V(C2H6O7P2)(H2O)4⁺ (aq), octahedral, triplet, ligand bound by 2 phosphoryl O, protonated at alcohol O and phosphoryl O ×2; ligand, in any protonation state: 1-hydroxyethane-1,1-diphosphonate / ωB97M-V/SMD//B3LYP-D4 with no outer waters / minimum Wiberg bond index between V and the ligand's phosphoryl O: 0.49 / highest Wiberg index of the V–O(phosphoryl) bonds to the ligand: 0.54 / WBI_min(V–OH2): 0.33 / maximum V–OH₂ Wiberg bond index: 0.35
amorphous indium-gallium oxide (1:2 In:Ga), Ga atom (neighbours O at 1.80, 1.80 and 1.85 Å; nearest metal Ga at 3.18 Å; 1.88 Å from the defect) at an O vacancy with one H 3.7 Å away (charge 0; as H on metal; the missing O was bonded to 3 Ga; the metals nearest to the vacant site are Ga at 1.8 Å, Ga at 1.9 Å, In at 2.7 Å, Ga at 2.9 Å and Ga at 3.8 Å) / HSE06 on r²SCAN geometries (remark: a learned potential made the glass; this form is never the stable one in HSE06) / s-orbital spin population in the atom's PAW sphere: 0.014 electrons / l = 1 projected spin population in the atom's PAW augmentation sphere: 0.022 electrons / l = 2 spin population in the atom's PAW augmentation sphere: 0.009 electrons
diffusion of the interstitial B in bulk tetragonal MoSi2 / PBEsol (remark: the same calculation in r2SCAN missed its lab check) / migration activation energy: 1.95 eV
aqueous-phase reaction of CH3COOH with SiF(OSiH3)3 to form SiF(OSiH3)2(OC(O)(CH3)) and SiH3(OH), 1 mol dm⁻³ in pure water, undissociated forms, no explicit solvent / ωB97M-V/C-PCM//B3LYP-D4 (remark: checked against only a few measurements) / free-energy change ΔG from reactants to products at 25 °C: 30.9 kJ mol⁻¹
Ti(CH3)Cl3 on aluminum-terminated γ-TiAl(110) with a pre-existing chlorine coverage of 8.8 atoms per nm², supercell area of 1.37 nm² / r²SCAN+rVV10//rev-vdW-DF2 (remark: the same calculation in rev-vdW-DF2 missed its lab check on clean surfaces; the surface itself rearranges; the layer rearranges into a lower form than its reference; an adsorbed state may be short-lived; the search may have missed a lower arrangement of the layer; may include a further rebuilding of the surface; the layer is metastable; the slab's lower magnetic state isn't used; it binds differently on the clean surface) / E_ads − E_ads(clean surface), positive if weaker: 2.05 eV
α-quartz GeO2 (P3121), vacancy of Ge, net spin 0 μB at charge 0 and 1 μB at charge -1, in a metastable form at charge -1 / r2SCAN (remark: one charge is never the lowest (negative U)) / mass-weighted structural difference ΔQ = (Σ mi ΔR_i²)^½ between charge states 0 and -1: 6.67 amu^½ Å / largest atom displacement on changing charge state, 0/-1: 0.41 Å
hexagonal gallium nitride, substitutional Pt impurity at the Ga site (Pt_{Ga}), charge +1, spin 1, about Cs symmetry, nucleus: Ga with 4 N at 1.93 to 1.99 Å, 3.16 Å from the atom with the most spin, mean of 2 alike / PBEsol on HSE06 geometries (remark: the ground state is unsure) / ⁶⁹Ga quadrupolar coupling constant CQ: 16.9 MHz / local spin population from Voronoi analysis: 0.001 electrons
protolytic elimination of H2 from SiH2I2 + PH3 to form PH2SiHI2 in the gas phase / transition-state theory with Eckart tunneling on ωB97M-V//ωB97X-D3(BJ) (remark: this method missed its lab check on rates) / base-10 logarithm of the high-pressure-limit probability of reaction per collision at 100 °C: -35.6 / base-10 logarithm of the high-pressure-limit probability of reaction per collision at 200 °C: -29.3 / base-10 logarithm of the high-pressure-limit probability of reaction per collision at 300 °C: -25.0 / base-10 logarithm of the high-pressure-limit probability of reaction per collision at 400 °C: -21.9